Computed values

r²SCAN on HSE06 geometries predicts that molybdenum on the zirconium site (Mo$_{\mathrm{Zr}}$) in baddeleyite (zirconium(IV) oxide) (charge 0, spin 1, about C1 symmetry, nucleus: Mo with 7 O at 2.02 to 2.21 Å, part of the defect and with the most spin) (remark: not checked against measurements) has an eQV_zz/h for ⁹⁵Mo of -3.82 MHz. DD-PBE0 on HSE06 geometries predicts that a molybdenum–gallium defect pair (Mo$_{\mathrm{In}}$–Ga$_{\mathrm{In}}$) in bixbyite diindium trioxide (charge +1, spin 1, on the In site with 6 O at a mean 2.18 Å and the In site with 6 O at a mean 2.19 Å, about C1 symmetry, nucleus: Mo with 6 O at 2.00 to 2.17 Å, part of the defect and with the most spin) (remark: not checked against measurements) has an eQV_zz/h for ⁹⁵Mo of 7.51 MHz.